Simulation summary

crystal	symmetry	method	result
HfBeGa2	P4/mmm	DFT-r2SCAN	rms electron velocity at the Fermi level 10.93 10⁵ m/s; plasma frequency for light polarized along a 6.36 eV; plasma energy along the b direction 6.36 eV; Drude plasma frequency for E ∥ c 6.39 eV
HfTaB4	#191	DFT-r2SCAN	rms electron velocity at the Fermi level 9.76 10⁵ m/s
TaW3	Fm-3m	DFT-r2SCAN	rms electron velocity at the Fermi level 8.44 10⁵ m/s; plasma frequency for light polarized along a 6.94 eV; plasma energy along the b direction 6.94 eV; Drude plasma frequency for E ∥ c 6.94 eV
Zn3GaAl4	#166	DFT-r2SCAN	rms electron velocity at the Fermi level 14.18 10⁵ m/s; plasma frequency for light polarized along a 10.31 eV; plasma energy along the b direction 10.31 eV; Drude plasma frequency for E ∥ c 11.00 eV